Computed values

- B2Ba3PtRh6 [R-3m]: r²SCAN perceptual lightness L* 74, CIELAB a* 2, b* coordinate in CIELAB colour space 4, C* (CIELAB color) 5
- H7Li3Ru [P4_2/mnm]: r²SCAN in-plane (ab) electron effective mass 0.55 m0, c-axis electron effective mass 1.4 m0
- Al6Ca3Cu2Ni [R-3m]: r²SCAN Ca 3d projected DOS at the Fermi level (states/eV per Ca atom) 0.31, Ni 3d projected DOS at the Fermi level (states/eV per Ni atom) 0.38, Cu 3d projected DOS at the Fermi level (states/eV per Cu atom) 0.083, Al 3p projected DOS at the Fermi level (states/eV per Al atom) 0.33
- Be2H2LiP [P2_1/m]: r²SCAN b-axis electron effective mass 0.49 m0, electron effective mass in a direction tilted 6 degrees from the a axis 0.64 m0, electron effective mass at 6° from the normal to the ab plane 1.8 m0
- HfIn2Ti [P4/mmm]: r²SCAN (remark: metallic, and in good metals electrons carry most of the heat) ratio of bulk to shear moduli (K/G) 1.64, longitudinal speed of sound 4.43 km/s, sound velocity v_T (shear mode) 2.57 km/s, mean sound velocity v_m 2.85 km/s, Debye temperature 311 K, minimal lattice thermal conductivity (k_min) 0.72 W/mK
- Co6Ti7 [R-3m]: r²SCAN V/N 13 Å³ per atom
- C4H10N4O2 [C2/c]: r2SCAN+rVV10 DOS effective mass m_d* of the conduction band 19 m0, effective density of states at the conduction band edge at 300 K 2.1e+21 cm⁻³, spacing of the two lowest CBs 0.00 eV, hole effective mass m_p* 25 m0, m_h* (DOS) 26 m0, 300 K effective density of valence-band states N_V 3.4e+21 cm⁻³
- C10H17ON [P1]: r2SCAN+rVV10 effective mass of electrons 2.90 m0
- Ag8Au3 [C2/m]: r²SCAN avg. Im ε_inter for λ from 800 to 2500 nm 19
- YScIn2 [Fm-3m]: r²SCAN Y 4d projected DOS at the Fermi level (states/eV per Y atom) 0.43, Sc 3d projected DOS at the Fermi level (states/eV per Sc atom) 0.63, In 5s projected DOS at the Fermi level (states/eV per In atom) 0.041, In 5p projected DOS at the Fermi level (states/eV per In atom) 0.13
- OY4 [Pm-3m]: r²SCAN volume-normalized absorption cross section of a small nanosphere in water (400–700 nm) 24 μm²/μm³, volume-normalized absorption cross section of a small nanosphere in water (700–1350 nm) 6.9 μm²/μm³
- AgF8Zn3 [Cm]: HSE theoretical lowest direct bandgap 2.55 eV